Computed values

Compound & Space group & System & Method & Remark & Result \\
\hline
bcc iron & Im-3m, #229 & substitutional Ni atom & RPBE & this method missed its lab check & hydrostatic strain-induced shift in formation energy at ΔV/V = -1.5% 58 meV; hydrostatic strain-induced shift in formation energy at ΔV/V = +1.5% -60 meV; formation energy relative to the unstrained crystal at -2% biaxial strain in the (110) plane 89 meV; formation energy relative to the unstrained crystal at +2% biaxial strain in the (110) plane -87 meV; change in defect formation energy at -1% strain under uniaxial stress along [100] 11 meV; change in defect formation energy at +1% strain under uniaxial stress along [100] -12 meV \\
oxygen vacancy near the interface between amorphous Al2O3 and ZnO(11-20) & - & d_int = 0.5 Å (in ZnO, from interface #1) & r2SCAN & one site in one model; one charge is only metastable; the same calculation in HSE06 missed its lab check & thermodynamic charge transition level ε(+2/+1) referenced to the ZnO valence band maximum 1.36 eV \\
In-Zn-O in the amorphous phase (In:Zn at. ratio 2:1) & - & Zn atom (bonded to 5 O; 3.81 Å from the defect) at an O vacancy (charge +2; the missing O was bonded to 4 In; nearest metals In at 2.1 Å, In at 2.3 Å, In at 2.5 Å, In at 2.6 Å and In at 3.3 Å) & r2SCAN & not checked against measurements; a learned potential made the glass; without the cell's charged background, about 0.2 eV higher per unit of positive charge; with the core hole its sign may differ & initial-state ΔBE(Zn 1s) vs. the Zn mean in the defect-free film -0.11 eV; initial-state zinc 1s core-electron binding energy minus that of the same atom without the defect 0.07 eV \\
Si(100)-(2×1), with one OH and one H on each dimer, and every OH on the same side of the row & - & reaction O-H* + Si2Cl6 → O-Si(SiCl3)Cl2* + HCl (first ligand exchange; SiCl3 = trichlorosilyl), 1.18 nm² cell & HSE06-D3(BJ)//r2SCAN+rVV10 with a CCSD(T) cluster correction & r2SCAN+rVV10 missed its lab check on barriers; a higher saddle may lie on the way; a lower path may exist & intrinsic activation energy (adsorbed state to transition state) 0.57 eV; energy of the transition state with respect to the infinitely separated reactants -0.15 eV; reverse energy barrier from the product state before desorption 0.82 eV; overall barrier for reaction and desorption, taken as the largest uphill energy difference from any earlier to any later state 0.57 eV \\
reaction IrO(Cp)* → Ir(Cp)* + O* on Ir(211) & - & - & harmonic transition-state theory on r2SCAN+rVV10//rev-vdW-DF2 & the same calculation in rev-vdW-DF2 missed its lab check on barriers; an adsorbate's ring lies on the surface, and has nearly left its metal & log₁₀ of the forward rate constant kf (s⁻¹) at 200 °C 8.7; log₁₀ of the forward rate constant kf (s⁻¹) at 300 °C 9.4; log₁₀ of the forward rate constant kf (s⁻¹) at 400 °C 9.9 \\
Al–I bond cleavage in surface-bound Al(CH3CH(CH2)CH3)3I, giving adsorbed Al(CH3CH(CH2)CH3)3 and adsorbed I, on Al-terminated D023 ZrAl3(110) & - & - & harmonic transition-state theory on r2SCAN+rVV10//rev-vdW-DF2 & the same calculation in rev-vdW-DF2 missed its lab check on barriers; an adsorbate has partly split; a reactant or product has no intact minimum & log₁₀ of the forward rate constant kf (s⁻¹) at 200 °C 5.2; log₁₀ of the forward rate constant kf (s⁻¹) at 300 °C 6.4; log₁₀ of the forward rate constant kf (s⁻¹) at 400 °C 7.2 \\
cubic InAl3P4 (indium aluminum phosphide) & P-43m, #215 & N at an interstitial site, alloy with ordered site occupancies & G0W0 from r2SCAN + r2SCAN relaxation energies & a lower state may be missing; a charge may not be stable; the host's gap may be too narrow; not converged with the cell's size; not checked against measurements & trap level Et − Ev (2+/+) 0.09 eV \\
wurtzite Al0.67Sc0.33N with Ca on 2.08% of the cation sites and Si on 2.08% of the cation sites & - & stress-free, one quasi-random Al30Sc16SiCaN48 cell, lowest unconstrained path found for polarization reversal in 48 formula units & r2SCAN & not checked against measurements & ΔEsw (switching barrier) 67.2 meV per formula unit \\
short-circuited Mo(110)/ZrO2(001)/Mo(110) capacitor with a polar Pca2_1 film & - & 8 cation planes thick, bcc Mo strained to fit the film, abrupt single-domain model, polarization counted from cubic fluorite, with 1/2 N added for each outermost cation at its top interface, at the top electrode & PBEsol with a finer k-mesh on r2SCAN+rVV10 geometries & the same calculation in r2SCAN+rVV10 missed its lab check; includes any change in the interface's bonding & change in electron Schottky barrier height on polarization reversal (P away from minus toward the electrode) 0.58 eV \\
bare Re(0001) & - & ordered monolayer of the carboxylic acid C11H5F17O2 (R-COOH → RCOO* + ½ H2, R = 1H,1H,2H,2H-perfluorodecyl), 3.05 molecules per nm², 1 per cell & r2SCAN+rVV10 on rev-vdW-DF2 geometries & this kind of calculation missed its lab check; such changes were mostly too negative & work function change upon coating 0.09 eV \\
protolysis reaction YCl3(g) + (CH3)3CNH2(g) → Y((CH3)3CNH)Cl2(g) + HCl(g) & - & - & r2SCAN-D4//ωB97X-D3(BJ) & the same calculation in ωB97M-V missed its lab check on transition metals' reaction enthalpies & heat of reaction ΔH at 298 K 111.2 kJ mol⁻¹ \\
cleavage of SiH2I2* into SiHI2* and H* on CoSi(100) with Co/Si termination and 1.9 preadsorbed EtCp per nm² & - & slab area 1.56 × 10⁻¹⁴ cm² per cell & rev-vdW-DF2 & this method missed its lab check on clean surfaces' barriers; it may split as it lands & energy barrier for the surface reaction from the adsorbed initial state 0.22 eV \\
monoclinic HfO2 & P21/c & Hg on Hf's site, charge -1, spin 1/2, about C1 symmetry & PBEsol on HSE06 geometries & - & total spin population on the Hf atoms 0.00 electrons; total spin population on the Hg atoms 0.20 electrons; total spin population on the O atoms 0.80 electrons \\
monoclinic ZrO2 & P21/c & F on O's site next to Si on Zr's site, charge 0, spin 1/2, on the O site with 4 Zr at a mean 2.21 Å, about C1 symmetry, nucleus: F with 3 Zr at 2.21 to 2.33 Å and 1 O at 2.48 Å, part of the defect, 2.76 Å from the atom with the most spin & HSE06 & this charge is never the stable one; in a test radical the isotropic part was over 25% off the all-electron value & Fermi contact hyperfine constant for ¹⁹F 282 MHz; ¹⁹F axial hyperfine parameter (A∥ − a_iso)/2 31.7 MHz \\
anatase TiO2 (100) (bulk I41/amd, free-standing slab, 8 cation layers) & - & 2×1 slab model with a 72 Å² cross section, 4 NH3 added to each of its two faces & r2SCAN+rVV10 & not checked against measurements & average bond length d_avg in cation layer 1 from the surface (mean of both sides of the slab) 1.930 angstrom; average bond length d_avg in cation layer 2 from the surface (mean of both sides of the slab) 1.952 angstrom; average bond length d_avg in cation layer 3 from the surface (mean of both sides of the slab) 1.942 angstrom; average bond length d_avg in cation layer 4 from the surface (mean of both sides of the slab) 1.946 angstrom \\
wurtzite aluminum nitride & P6_3mc, #186 & complex formed by Mg substituting for Al and H at an interstitial site, net spin moment: 0 μB for charge 0, 1 μB for charge -1, metastable defect configuration for charge -1 & HISS & one charge is never the lowest (negative U) & configuration-coordinate difference ΔQ between the q = 0 and q = -1 equilibrium geometries 1.60 amu^½ Å; peak atomic displacement for the 0/-1 charge-state pair 0.76 angstrom \\